| Crystal | System | Method | Si-H bond length within the adsorbate [Å] | Si-Cl bond length within the adsorbate [Å] |
|---|---|---|---|---|
| SiH3Cl adsorbed on Si-terminated IrSi(011) (axes b < a < c) precovered with 2.5 CH2CHCH2 per nm² | supercell area of 1.57 nm² | rev-vdW-DF2 | 1.49 | 2.07 |